First-principles data

Within HSE06, BaCaTi2O6 (Pmm2, No. 25) is found to have a calculated Eg^dir of 3.977 eV.
Within LDA, cubic spinel ZnGa2O4 is found to have a calculated Eg^dir of 2.667 eV.
Ag4Cd2SnGeS8 (Pm, No. 6) was studied in r2SCAN0, where its calculated Eg^dir equals 2.504 eV.
Within HSE06, pyrite-type GeN2 (under biaxial strain of -1% in the (001) plane) is found to have a calculated Eg^dir of 4.582 eV.
Within TASK, SnSi6C7 (Imm2, No. 44) is found to have a calculated Eg^dir of 1.491 eV.
Within r²SCAN, ZnTe (Pnma, No. 62) (external pressure of 1 GPa) is found to have a calculated Eg^dir of 1.948 eV. In the lab, ZnTe (F-43m) at ambient pressure shows a band gap of 2.2 eV (approximate).
Mg2Zn2S3Se (R3m, No. 160) was studied in HSE06, where its calculated Eg^dir equals 2.915 eV.
Within HSE06, PAuF6 (Fm-3m, No. 225) is found to have a calculated Eg^dir of 3.348 eV.
Within M05-2X, La2PbI2 (R-3m, No. 166) is found to have a calculated Eg^dir of 3.065 eV and a median of the energy distribution of optical transitions of 6.084 eV.
Within LC-ωPBE, ZnWO4 (I41/a, No. 88) is found to have a calculated Eg^dir of 8.810 eV.
Li2Tl2SiS6 (Cc, No. 9) was studied in HSE06, where its calculated Eg^dir equals 2.362 eV and its hole effective mass (harmonic mean over directions) equals 1.092 mₑ.
Within DD-RSH-CAM, Li8ZrSnO8 (Amm2, No. 38) is found to have a calculated Eg^dir of 6.963 eV.